ZB GaAs, Sn incorporated on the As sublattice (SnAs), charge 0, spin 1/2, about C1 symmetry, nucleus: Ga with 3 As at 2.45 to 2.46 Å and 1 Sn at 2.54 Å, 2.54 Å from the atom with the most spin by DD-PBE0 on HSE06 geometries (remark: probably depends on the cell's size; sensitive to the k-mesh) → net spin on the atom (in its Voronoi cell) 0.002 electrons